[DFT-PBEsol] HfZrTiGeO8 (I-4, tetragonal): volume = 10.4 Å³/atom
[PBE+D3(BJ)] Ti2Sn2S7Se (P3m1), +0.8% uniaxial strain along [1-100]: volume = 21.1 Å³/atom